Mn single atom on defective free-standing 1H-WSe$_{2}$ monolayer with one missing W atom
functional: rev-vdW-DF2 on r2SCAN+rVV10 geometries
remark: the same calculation in r2SCAN+rVV10 missed its lab check
adsorption energy at the most stable site, relative to the isolated atom (positive = bound): 7.95 eV
energy at the penetration transition state, referenced to the free atom: -7.73 eV
most favorable site energy, adatom on the perfect sheet as reference: -7.59 eV
saddle-point energy for permeation through the sheet, relative to an adatom on the pristine sheet: -7.37 eV

boron-doped wurtzite GaN (8.33% of cation sites), (0001) film, +2% biaxial strain, one Ga$_{44}$B$_{4}$N$_{48}$ SQS, lowest-barrier unconstrained switching path found, 48 f.u.
functional: r²SCAN
remark: not checked against measurements
energy barrier for polarization reversal: 100.8 meV per formula unit

elementary step CHOH* + * → HCO* + H* on CoSi$_{2}$(111) with Si termination
functional: rev-vdW-DF2
remark: not checked against measurements
energy change of the surface reaction, each species adsorbed on its own: -0.50 eV

beta-gallium oxide (#12), C at an interstitial site, total magnetization (μB): 0 for q = +4, 1 for q = +3
functional: DD-r2SCAN
remark: one charge is never the lowest (negative U)
charge-state transition level (+4/+3) referenced to the VBM: 3.34 eV
charge-state transition level (+4/+3) under the CBM: 2.20 eV

gas-phase reaction Si(CH3)3(OCH(CH2N(CH3)2)(CH3)) → CH3CHCHN(CH3)CH3 + Si(CH3)3(OH)
functional: PBE0-D3(BJ)
remark: the same calculation in ωB97M-V missed its lab check on main-group barriers
ΔH‡ at 298 K for one step: 253.4 kJ mol⁻¹
transition-state entropy relative to reactants at 298 K and 1 bar, one step: 16 J/(mol K)

amorphous oxide with a metal composition of In:Ga:Zn = 3:1:2, O atom (neighbours Zn at 1.99 Å (which has 4 O), In at 2.14 Å (5 O), In at 2.30 Å (5 O), In at 2.39 Å (4 O); 2.97 Å from the defect) at an O vacancy (charge 0; the missing O was bonded to 3 In and 1 Zn; nearest metals Zn at 1.5 Å, In at 2.0 Å, In at 2.4 Å, In at 2.7 Å and In at 3.4 Å)
functional: r2SCAN ΔSCF
remark: not checked against measurements; a learned potential made the glass; includes a lasting rearrangement of the glass
O 1s core-level binding energy shift relative to the O average in the defect-free film: -0.48 eV

EtOH adsorbed on W(110), with half a layer of O in threefold hollows (2×1), intact molecule, surface coverage 0.88 nm^-2
functional: r2SCAN+rVV10
adsorbate net charge from Bader analysis: 0.06 e
change in work function on adsorption (ΔΦ): -1.09 eV

diamond cubic silicon (#227), vacancy-Te pair ($\mathrm{V_{Si}}$–$\mathrm{Te_{Si}}$), charge -1, spin 1/2, about Cs symmetry, nucleus: Si with 3 Si at 2.35 to 2.36 Å and 1 Te at 2.62 Å, 4.52 Å from the atom with the most spin, mean of 2 alike
functional: r2SCAN on HSE06 geometries
remark: the isotropic part lacks core polarization
²⁹Si Fermi contact term: -15.0 MHz
A$_{dip}$(²⁹Si) (A∥ = A$_{iso}$ + 2A_dip): -3.68 MHz

Al$_{0.75}$Sc$_{0.25}$N in the zinc blende structure with zinc occupying 6.25% of the cation sites and compensating vacancies at 2.08% of the nitrogen sites, stress-free, Al$_{33}$Sc$_{12}$Zn$_{3}$N$_{47}$ SQS supercell, one configuration
functional: PBEsol
remark: the same calculation in HSE06 missed its lab check
calculated band gap (counting any defect levels): 0.7 eV

free-standing HfO$_{2}$ slab (parent phase: polar orthorhombic Pca21, orientation: (001), cation layers: 3), polar c axis, 1 O²⁻ moved from the negative face to the positive face per 1×2 surface supercell of 52 Å²
functional: r2SCAN+rVV10
remark: not checked against measurements
polymorph energy of the bulk from which the slab was cut, measured from the monoclinic (P21/c) bulk: 44.8 meV per cation

amorphous In-Ga mixed oxide with a molar In-to-Ga ratio of 3:1, In atom (bonded to 6 O; 3.78 Å from the defect) at an O vacancy (charge +2; the missing O was bonded to 2 In and 2 Ga; nearest metals In at 2.2 Å, Ga at 2.4 Å, In at 2.5 Å, Ga at 2.6 Å and Ga at 3.4 Å)
functional: r²SCAN
remark: not checked against measurements; a learned potential made the glass; includes a lasting rearrangement of the glass; without the cell's charged background, about 0.2 eV higher per unit of positive charge; with the core hole its sign may differ
initial-state ΔBE(In 1s) vs. the In mean in the defect-free film: 0.01 eV
initial-state ΔBE(In 1s) vs. the same atom without the defect: 0.35 eV

niobium (Nb) (#229), unsupported (100) film with a thickness of 1.83 nm, made, 11 ML, T = 300 K, I ∥ [001]
functional: r²SCAN
remark: not checked against measurements
ballistic conductance per unit width: 28.7 G₀/nm
area-normalized ballistic conductance: 1.22 ×10¹⁵ S/m²
ballistic conductance per unit area relative to bulk: 0.638
electrical conductivity normalized to the bulk value for the same constant relaxation time: 0.519

gas-phase reaction Ge(mmp)2 → Ge(mmp) + mmp, mmp: 1-methoxy-2-methyl-2-propoxo
functional: PBE0-D3(BJ)
remark: not checked against measurements
bond strength as the dissociation enthalpy at T = 298 K: 378.6 kJ mol⁻¹
reaction entropy at a temperature of 298 K and a pressure of 1 bar: 225 J/(mol K)

orthorhombic antipolar HfO$_{2}$ (space group No. 61, Pbca) containing gadolinium on 6.25% and niobium on 6.25% of its cation sites, stress-free, Hf$_{28}$Gd$_{2}$Nb$_{2}$O$_{64}$ SQS supercell, one configuration
functional: HSE06 on r2SCAN+rVV10 geometries
remark: not checked against measurements; 4f levels left out
calculated band gap (counting any defect levels): 4.7 eV

4H-silicon carbide (#186), O-As pair ($\mathrm{O_{i}}$–$\mathrm{As_{Si}}$), 4H, q = +1, C1 defect symmetry
functional: r²SCAN
length of the defect's O-C bond: 1.381 Å
net μ$_{spin}$: 0 Bohr magnetons

bimolecular gas-phase exchange InF$_{3}$ + BH$_{3}$ → InHF$_{2}$ + BH$_{2}$F
functional: PBE0-D3(BJ)//ωB97X-D3(BJ)
remark: not checked against measurements
enthalpy change from reactants to products at 298 K: -137.6 kJ mol⁻¹